Q: What does r2SCAN give for Se4Ti3 (C2/m, monoclinic)?
A: The closest atom–atom distance is 2.521 Å.

Q: What does HSE06 give for Ag3NbNi6Ti5 (Cm, monoclinic) (near pair)?
A: The electronic density of states near the Fermi level (within about 0.4 eV) is 0.579 states/eV per atom.

Q: What does HISS give for the (110) surface of Mg3Pd2In (P4/mmm) (6.6 Å film) (remark: doubtful)?
A: The work function Φ is 3.98 eV.

Task: estimate the r2SCAN result for Si substituting for Ge (Si_Ge) in GeHfO8Ti2 (Pmm2, orthorhombic) (1 out of 4).
Answer: ΔE_sub -2.69 eV